At the HISS level, interstitial O near the interface of SiO2 on the polar faces of 4H-SiC (model 3) (1.0 Å into the amorphous SiO2 from interface 1, the Si face, (0001), of 4H-SiC against SiO2, bonded to 2 Si at charge 0, bonded to 2 Si at charge -2) (remark: one site in one model; one charge is only metastable; its rebonding leaves an atom further out short of a bond; the defect moves or rebonds away from this site; the same calculation in HSE06 missed its lab check) shows a 0/-1 trap level above the valence band edge of 4H-SiC of 4.60 eV.
At the r2SCAN+rVV10//rev-vdW-DF2 level, the reaction H2O* + O* → 2 OH* on Al/Rh-terminated RhAl(110) precovered with 8.9 O per nm² (1.01 nm² cell) (remark: the same calculation in rev-vdW-DF2 missed its lab check on clean surfaces' barriers; the surface itself rearranges; the layer rearranges into a higher form than its reference, and a lower one may exist; may include a further rebuilding of the surface) shows a barrier height from the separately adsorbed reactants of 0.46 eV, a reverse E_a relative to isolated adsorbed products of 1.29 eV and a difference in gas-referenced transition-state energy between the covered and clean surfaces (covered − clean) of -0.42 eV.
According to r2SCAN, Cl on O's site in amorphous In-Ga-Zn oxide (In:Ga:Zn = 1:4:1) (at an O site originally bonded to Ga at 1.85 Å, Ga at 1.90 Å, Ga at 2.13 Å, Zn at 2.20 Å, Fermi level at the conduction band minimum, against ½Cl2 and ½O2) (remark: a learned potential made the glass; not checked against measurements; one site in one model) has a formation energy in charge state +1 of 2.63 eV.
At the RPBE//rev-vdW-DF2 level, CH2CHCHCH2 adsorbed on Rh(100) (remark: the same calculation in rev-vdW-DF2 missed its lab check on binding energies) shows a harmonic free energy of adsorption at 10 Pa and 200 °C of -0.05 eV, a harmonic free energy of adsorption at 10 Pa and 300 °C of 0.23 eV and a harmonic free energy of adsorption at 10 Pa and 400 °C of 0.50 eV.